r2SCAN+rVV10 run on amorphous Nb50Ti50 oxide (remark: a learned potential made the glass) finished: mean Born charge (Nb) = 6.38 e, mean Born charge (O) = -2.63 e, mean Born charge (Ti) = 5.37 e
r2SCAN+rVV10 run on amorphous Si58B32P10 oxide (remark: a learned potential made the glass; the cells have voids) finished: mean Born charge (B) = 2.26 e, mean Born charge (O) = -1.56 e, mean Born charge (P) = 3.32 e, mean Born charge (Si) = 3.26 e
r2SCAN+rVV10 run on amorphous Ba0.4B0.34Si0.26O1.43 (remark: a learned potential made the glass) finished: mean Born charge (B) = 2.00 e, mean Born charge (Ba) = 2.63 e, mean Born charge (O) = -1.77 e, mean Born charge (Si) = 3.07 e
r2SCAN+rVV10 run on amorphous Nb0.57La0.43O2.07 (remark: a learned potential made the glass) finished: mean Born charge (La) = 4.41 e, mean Born charge (Nb) = 5.42 e, mean Born charge (O) = -2.41 e
r2SCAN+rVV10 run on amorphous hafnium silicon oxynitride (Si/(Hf+Si) = 0.2, N/(N+O) = 0.48) (remark: a learned potential made the glass) finished: mean Born charge (Hf) = 4.86 e, mean Born charge (N) = -3.07 e, mean Born charge (O) = -2.59 e, mean Born charge (Si) = 3.49 e
r2SCAN+rVV10 run on amorphous SiO2-B2O3-Na2O-Al2O3 (molar ratio 82.9:11.5:4.3:1.3) (remark: a learned potential made the glass) finished: mean Born charge (Al) = 2.60 e, mean Born charge (B) = 2.20 e, mean Born charge (Na) = 1.12 e, mean Born charge (O) = -1.58 e, mean Born charge (Si) = 3.19 e
r2SCAN+rVV10 run on amorphous Bi0.35Al0.19Te0.46O1.73 (remark: a learned potential made the glass) finished: mean Born charge (Al) = 2.98 e, mean Born charge (Bi) = 4.20 e, mean Born charge (O) = -2.19 e, mean Born charge (Te) = 3.83 e
r2SCAN+rVV10 run on amorphous aluminum boron silicon oxynitride (B/(Al+B+Si) = 0.38, Si/(Al+B+Si) = 0.23, N/(N+O) = 0.47) (remark: a learned potential made the glass) finished: mean Born charge (Al) = 2.80 e, mean Born charge (B) = 2.02 e, mean Born charge (N) = -2.13 e, mean Born charge (O) = -1.85 e, mean Born charge (Si) = 3.21 e